Computed values

Task: estimate the r2SCAN with semicore states result for an O atom (bonded to 2 In and 1 Zn at 1.89 to 2.06 Å) (the higher in coupling of 2 such) in InGaZnO4 (amorphous, quench rate = 3 K/ps) (quenched structure 3, no defects) (remark: such values missed their lab check; a learned potential made the glass).
Answer: quadrupole coupling C_Q of ¹⁷O 5.59 MHz